Formula & System & Method & Result \\
\hline
charge-compensated Al-doped tetragonal ZrO₂ (P42/nmc) with Al on 6.25% of cation sites and vacancies on 1.56% of O sites & in-plane cell vectors of the polar phase's (001) plane scaled by -2% biaxial strain, own orientation of lowest energy, one special quasi-random Zr₃₀Al₂O₆₃ cell & r²SCAN+rVV10 & mean Born effective charge of Al 3.26 e; mean Born effective charge of Zr 5.39 e; mean Born effective charge of O -2.67 e \\
wurtzite-type AlN with magnesium substituted on 25% and tantalum on 12.5% of the cation sites & film orientation (0001), +2% biaxial strain, Al₃₀Mg₁₂Ta₆N₄₈ simulation cell, one quasi-random structure & r²SCAN+rVV10 & mean Born effective charge of Al (perpendicular to c) 2.64 e; mean Born effective charge of Al (along c) 2.78 e; mean Born effective charge of Ta (perpendicular to c) 3.73 e; mean Born effective charge of Ta (along c) 4.62 e; mean Born effective charge of Mg (perpendicular to c) 1.82 e; mean Born effective charge of Mg (along c) 2.05 e \\